Q: What does RPBE//rev-vdW-DF2 give for ring scission on Cu(111) (*cyclo[CHCHCHCHCHCHCHCH] → *CHCHCHCHCHCHCHCH) (remark: only an estimate, as no saddle converged)?
A: The energy of the transition state relative to the gas-phase reactant is 2.24 eV.

Task: estimate the r2SCAN + Boltzmann transport (3- and 4-phonon and isotope scattering) result for zinc-blende CdTe in F-43m (remark: well above measurements, though those samples conduct poorly).
Answer: lattice thermal conductivity at 300 K (free paths limited by boundaries to 20 nm) 1.37 W/(m K), lattice thermal conductivity at 300 K (free paths limited by boundaries to 100 nm) 2.62 W/(m K) and lattice thermal conductivity at 300 K (free paths limited by boundaries to 1000 nm) 4.64 W/(m K)

Q: What does r2SCAN ΔSCF on r2SCAN+rVV10 geometries give for a surface Mo atom (bonded to 10 Mo, and to C of the adsorbate; level with the adsorbate-free surface's top heavy atom; one of 2 alike) beside intact adsorbed aniline on clean (110) surface of molybdenum (coverage 0.89 × 10¹⁴ cm⁻²) (remark: its lab check passed, but had no case like this)?
A: The core-level Mo 3d5/2 binding energy (from the Fermi level, calibrated to one measured line) is 227.70 eV, the core-level Mo 3d5/2 binding-energy shift (relative to the substrate's own line) is -0.20 eV, the initial-state part of the Mo 3d5/2 shift (relative to the substrate's own line) is -0.10 eV and the final-state (screening) part of the Mo 3d5/2 shift (relative to the substrate's own line) is -0.10 eV.

Q: What does r2SCAN+rVV10 give for a surface Co atom (bonded to 7 Si, and to N of the adsorbate; 0.6 Å below the adsorbate-free surface's top heavy atom) beside intact adsorbed N2O on adsorbate-free CoSi2(111) cut to expose an intact Si-Co-Si sandwich layer (coverage 0.91 × 10¹⁴ cm⁻²) (remark: at best metastable, as a reacted form is lower)?
A: The shortest bond length Co-Si is 2.28 Å, the longest bond length Co-Si is 2.38 Å and the bond length Co-N (to the adsorbate) is 1.88 Å.

Task: estimate the PBEsol on r2SCAN geometries result for slip by 1/2[1-10] on (001) in TiSi2 in Fddd (between atomic planes 2.13 Å apart, axes b < a < c) (remark: not checked against measurements).
Answer: unstable stacking fault energy (relaxed only along the normal) 1456 mJ/m²

Q: What does CCSD(T)//ωB97X-D3(BJ) give for the gas-phase dissociative electron attachment e⁻ + GaMe3(PH3) → GaMe3⁻ + PH3 (remark: not checked against measurements)?
A: The thermochemical threshold energy at 0 K is 0.41 eV.

Q: What does DD-PBE0 on r2SCAN geometries give for an isolated Cu atom dissolved in compacted a-SiO2 (defect charge +1, E_F at mid-gap, mean over cells (lowest-energy site in each)) (remark: not checked against measurements; the glass is a bond-switching model)?
A: The solution energy (against a free Cu atom) is -2.02 eV.

Task: estimate the PBEsol on HSE06 geometries result for As_Al in α-Al2O3 (charge -3, spin 1/2, about C1 symmetry, nucleus: Al with 6 O at 1.85 to 2.02 Å, 2.67 Å from the atom with the most spin) (remark: this charge is never the stable one; the sign means little, as η is near 1).
Answer: quadrupole coupling eQVzz/h of ²⁷Al 3.50 MHz

Task: estimate the PBEsol result for N randomly substituted for C in CW in P-6m2 (6% of C sites, equivalent to 2.9 per 100 total lattice sites).
Answer: density of states at the Fermi level 0.11 states/(eV atom)

Task: estimate the binary-encounter-Bethe (BEB) theory on Hartree-Fock orbitals with an ωB97M-V threshold result for gaseous SiH3Br (name: bromosilane) (remark: not checked against measurements).
Answer: electron-impact ionization rate coefficient (Maxwellian electrons, kT = 2 eV) 2.2e-16 m³/s, electron-impact ionization rate coefficient (Maxwellian electrons, kT = 3 eV) 1.9e-15 m³/s, electron-impact ionization rate coefficient (Maxwellian electrons, kT = 5 eV) 1.3e-14 m³/s and electron-impact ionization rate coefficient (Maxwellian electrons, kT = 10 eV) 6.5e-14 m³/s

Q: What does collision-limit rate theory on PBE0-D3(BJ)//ωB97X-D3(BJ) give for the gas-phase ligand exchange HfI4 + AlCl3 → HfClI3 + AlCl2I (remark: not checked against measurements; no saddle was found, and the real rate may be far lower)?
A: The log10 of an upper bound on the rate constant in cm³ molecule⁻¹ s⁻¹ (100 °C, high-pressure limit) is -9.7, the log10 of an upper bound on the rate constant in cm³ molecule⁻¹ s⁻¹ (200 °C, high-pressure limit) is -9.6, the log10 of an upper bound on the rate constant in cm³ molecule⁻¹ s⁻¹ (300 °C, high-pressure limit) is -9.6 and the log10 of an upper bound on the rate constant in cm³ molecule⁻¹ s⁻¹ (400 °C, high-pressure limit) is -9.6.

Q: What does CCSD(T)//ωB97X-D3(BJ) give for the gas-phase dissociative ionization e⁻ + CH2FCl → CH2F⁺ + Cl + 2 e⁻?
A: The thermochemical threshold energy at 0 K is 12.56 eV.

Q: What does RPBE ΔSCF on r2SCAN+rVV10 geometries give for a surface Ru atom (bonded to 6 Al and 4 Ru, and to N and Hf of the adsorbate; 0.2 Å above the adsorbate-free surface's top heavy atom) beside intact adsorbed HfCp(NMe2)3 on clean RuAl(110) (coverage 1.00 × 10¹⁴ cm⁻²) (remark: its lab check passed, but had no case like this; partly dissociated, with a bond stretched by over 18%; at best metastable, as a reacted form is lower)?
A: The core-level Ru 3d5/2 binding-energy shift (relative to the substrate's own line) is 0.28 eV.

Task: estimate the HSE06 on r2SCAN geometries result for an O atom (bonded to 2 In and 1 Ga; 2.99 Å from the defect) at an O vacancy (charge +2; the missing O was bonded to 1 In and 2 Ga; nearest metals Ga at 1.7 Å, Ga at 1.8 Å, In at 2.1 Å, Ga at 3.0 Å and Ga at 3.2 Å) in In-Ga-O in the amorphous phase (In:Ga at. ratio 1:1) (remark: such values missed their lab check; a learned potential made the glass).
Answer: quadrupole coupling C_Q of ¹⁷O 5.55 MHz

Q: What does LDA give for wurtzite Al0.83Sc0.17N alloyed with La at 2.08% of the cation sites (fully relaxed, single Al39Sc8LaN48 SQS)?
A: The static permittivity perpendicular to c (at fixed strain) is 9.43 and the static permittivity along c (at fixed strain) is 11.87.

Q: What does r2SCAN+rVV10//rev-vdW-DF2 give for the surface reaction HCN_ads → CH_ads + N_ads on single-crystal Ru(10-15) (remark: not checked against measurements)?
A: The reaction energy (each species adsorbed separately) is -0.53 eV.

Task: estimate the r2SCAN+rVV10 result for Si(100)-(2×1), with one OH and one H on each dimer, and every OH on the same side of the row, after replacing 3.4 OH per nm² by F (1.18 nm² cell).
Answer: mean Bader charge before the modification (surface Si bonded to 1 F of the added atoms) 0.78 e, mean Bader charge after the modification (surface Si bonded to 1 F of the added atoms) 0.83 e, mean length of the intact back bonds to Si before the modification (surface Si bonded to 1 F of the added atoms) 2.378 Å and mean length of the intact back bonds to Si after the modification (surface Si bonded to 1 F of the added atoms) 2.375 Å

Q: What does a collision-limit estimate on r2SCAN-D4//PBE0-D3(BJ) give for the gas-phase reaction HfF4(SMe2) → HfF4 + Me2S (remark: not checked against measurements)?
A: The log10 of an upper bound on the high-pressure rate constant in s⁻¹ (200 °C) is 9.2, the log10 of an upper bound on the high-pressure rate constant in s⁻¹ (300 °C) is 10.6 and the log10 of an upper bound on the high-pressure rate constant in s⁻¹ (400 °C) is 11.6.

Q: What does ωB97M-V//ωB97X-D3(BJ) give for the gas-phase ligand exchange via proton transfer NbF5 + (CH3)3CNH2 → Nb((CH3)3CNH)F4 + HF (remark: this method missed its lab check on activation energies; the saddle lies below the separated products)?
A: The activation enthalpy at 298 K (from separated reactants, singlet path) is 33.2 kJ/mol.

Q: What does TASK on r2SCAN geometries give for In-substituted SiGe (F-43m, 0.926% In occupancy on the Si site, 2.2×10²⁰ cm⁻³) (chemically ordered alloy, periodic neutral impurities, r2SCAN lattice of the undoped host, spin-orbit coupling neglected) (remark: the same calculation in HSE06 missed its lab check)?
A: The calculated change in the band gap (undoped host with as many holes in jellium) is 0.005 eV, the optical effective mass (undoped host with as many holes in jellium) is 0.264 m_e and the unscreened plasma energy (undoped host with as many holes in jellium) is 1.06 eV.

Task: estimate the RPBE result for the MnP-type NiSi(010) / 4 atomic planes of hcp Ti(0001) / bcc W(110) junction (stacking sequence from the bottom, 3:12:13 surface-cell match, coherency strain at most 2.9%, relative azimuthal rotation of close-packed rows between neighbours 13° then 0°) (remark: the same calculation in r2SCAN missed its lab check; an idealized interface).
Answer: work of adhesion (between the lower NiSi and the Ti) 3.48 J/m² and work of adhesion (between the Ti and the upper W) 4.47 J/m²

Task: estimate the ωB97M-V//ωB97X-D3(BJ) result for the gas-phase dissociation GeMe3(NCO)⁻ → GeMe3⁻ + NCO (remark: not checked against measurements; the ion is at best metastable; a dipole-bound anion wouldn't show in this basis).
Answer: dissociation energy at 0 K 2.56 eV

Q: What does r2SCAN on HSE06 geometries give for F_i in α-quartz O2Si (charge 0, spin 1/2, about C1 symmetry, nucleus: F with 1 Si at 1.62 Å, part of the defect, 3.64 Å from the atom with the most spin) (remark: in a test radical the isotropic part was over 25% off the all-electron value)?
A: The isotropic ¹⁹F hyperfine coupling a is 3.96 MHz and the axial ¹⁹F hyperfine coupling b (A∥ = a + 2b) is 14.3 MHz.

Q: What does r2SCAN-D4//ωB97X-D3(BJ) give for the gas-phase dissociative ionization e⁻ + PO(OMe)2 → PO(OMe)⁺ + OCH3 + 2 e⁻ (remark: not checked against measurements)?
A: The thermochemical threshold energy at 0 K is 12.12 eV.

Task: estimate the ωB97M-V/SMD//B3LYP-D4 with no outer waters result for [MoO2(C2H5O2)(OH)(H2O)](aq) (distorted octahedral, singlet, ligand bound by 1 alcohol O and 1 alcohol OH, protonated at coordinated alcohol O; ligand, in any protonation state: ethylene glycol).
Answer: Wiberg bond order from Mo to the ligand's alcohol O 0.74, Wiberg bond order from Mo to the ligand's alcohol OH 0.18, Wiberg bond order from Mo to oxo 1.70, Wiberg bond order from Mo to hydroxide 0.73 and Wiberg bond order from Mo to water 0.15

Q: What does r2SCAN give for slip by 1/3[-12-10] on (10-10) in Hf in P63/mmc (under 2% compressive biaxial strain in the plane) (remark: not checked against measurements)?
A: The unstable stacking fault energy (relaxed only along the normal) is 284 mJ/m², the fraction of the slip at the energy's maximum (relaxed only along the normal) is 0.33 and the greatest restoring stress (relaxed only along the normal) is 3.81 GPa.

Task: estimate the r2SCAN ΔSCF result for an O atom (neighbours Ga at 1.83 Å (which has 4 O), Ga at 1.90 Å (3 O), Zn at 1.93 Å (4 O); 3.5 Å from the defect) at an O vacancy holding one H (charge -1; as H on metal; the missing O was bonded to 2 Ga and 1 Zn; nearest metals Zn at 1.6 Å, Ga at 1.8 Å, Ga at 1.9 Å, Zn at 3.2 Å and In at 3.3 Å) in amorphous InGaZnO4 (a-InGaZnO4) (remark: not checked against measurements; a learned potential made the glass; it may ionize in a larger cell; metals trap two of the electrons, and in HSE06 such forms are almost never as stable as charge +1; without the cell's charged background, about 0.2 eV higher per unit of positive charge).
Answer: core-level O 1s binding-energy shift (relative to its element's mean in the defect-free film) -0.21 eV

Q: What does LAK on r2SCAN geometries give for an In atom (bonded to 6 O; 3.67 Å from the defect) at interstitial H (charge -1; as H on metal; nearest metals In at 1.8 Å, Ga at 2.2 Å, Zn at 2.3 Å, In at 3.1 Å and In at 3.3 Å) in amorphous indium gallium zinc oxide with an atomic ratio of In:Ga:Zn = 3:1:2 (remark: such values missed their lab check, which had only other elements; a learned potential made the glass; usually not the lowest form at this charge; the sign means little, as η is near 1)?
A: The quadrupole coupling C_Q of ¹¹⁵In is 192 MHz.

Task: estimate the transition-state theory on HSE06-D3(BJ)//r2SCAN+rVV10 result for the reaction O-H* + Ru(tmm)(CO)3 → O-Ru(CO)3(tmm·H)* (Ru(tmm)(CO)3 = tricarbonyl(trimethylenemethane)ruthenium) at a full inhibitor layer of butanethiol (bound by BuSH + OH* → C4H9S* + H2O; 5.6 per nm²), less one molecule per cell, on Cu2O(100) with bridging OH at an areal density of 5.6/nm², standing in for copper's native oxide (1.43 nm² surface unit cell, gas-phase pressure of 10 Pa) (remark: not checked against measurements; from a constrained structure, not a true saddle; with estimated vibrations).
Answer: log10 of the rate constant of the reaction from the adsorbed state in s⁻¹ (250 °C) -33.5

Q: What does r2SCAN give for Mn on Ga's site in β-Ga2O3 in C2/m (on the Ga site with 6 O neighbours at a mean 2.00 Å, net spin 3 μB at charge +1 and 4 μB at charge 0) (remark: such barriers missed their lab check, and real ones can be far lower)?
A: The classical capture barrier from the configuration-coordinate curves (electron capture at charge +1) is 0.00 eV and the Marcus capture barrier (electron capture at charge +1) is 0.00 eV.

Q: What does ωB97M-V/SMD//B3LYP-D4 give for the Si–N bond-breaking reaction between HF2⁻ and a cluster mimicking silicon nitride (Si(OH)3-NHSiH3) under aqueous conditions (microsolvated by 3 extra waters, 1 mol/L etchant, associative route) (remark: this method missed its lab check; ωB97M-V's Si-N barriers are far below those from measured etch rates)?
A: The Gibbs energy barrier at 25 °C (largest rise from the reactants or any minimum reached first) is 56.5 kJ/mol, the log10 of the Eyring rate per bond in s⁻¹ (25 °C, 1 mol/L of etchant) is 2.9 and the log10 of the second-order Eyring rate constant per bond in L mol⁻¹ s⁻¹ (25 °C, dilute limit) is 2.9.

Q: What does PBE0-D3(BJ)//ωB97X-D3(BJ) give for the gas-phase dissociative electron attachment e⁻ + TaF5(CO) → TaF4(CO)⁻ + F (remark: not checked against measurements)?
A: The thermochemical threshold energy at 0 K is 3.32 eV.